Computed values

- reaction Rh(MeCp)(chd)* + O* → Rh(cyclo[CH2CHCHCHCHCH])(MeCp)* + OH* on Rh(211), chd: 1,3-cyclohexadiene: RPBE//rev-vdW-DF2 reaction barrier referenced to the separately adsorbed reactants 0.87 eV
- N(CH3)2(a) → CH3NCH2(a) + H(a) on NiAl(110)-Al/Ni: r2SCAN+rVV10//rev-vdW-DF2 (remark: not checked against measurements) reaction energy with each species adsorbed separately 0.04 eV
- underdense amorphous InGaZnO4 of density 5.24 g/cm³, Ga atom (bonded to 4 O; 3.79 Å from the defect) at an O vacancy (charge +2; the missing O was bonded to 1 In and 2 Zn; nearest metals Zn at 2.2 Å, In at 2.4 Å, Zn at 3.0 Å, Ga at 3.1 Å and Ga at 3.2 Å): r2SCAN (remark: not checked against measurements; a learned potential made the glass; without the cell's charged background, about 0.2 eV higher per unit of positive charge; with the core hole its sign may differ) ΔE_B(Ga 1s, initial state) with respect to the pristine-film Ga average 0.59 eV, Ga 1s binding energy shift in the initial-state approximation, relative to the same atom without the defect 0.17 eV
- reaction Ru(chd)(CO)3* + O* → Ru(CO)3* + cyclo[CH(O)CH2CH2CHCHCH]* on Ru(0001) precovered with 5.0 O per nm², 1.59 nm² cell, chd: 1,3-cyclohexadiene: optB88-vdW//rev-vdW-DF2 (remark: the same calculation in rev-vdW-DF2 missed its lab check on clean surfaces' barriers; the layer rearranges into a higher form than its reference, and a lower one may exist; only an estimate, as no saddle converged; the clean surface's cell may differ in width; the clean surface's value is doubtful) change in apparent activation energy relative to the clean surface, both measured from the gas phase 1.60 eV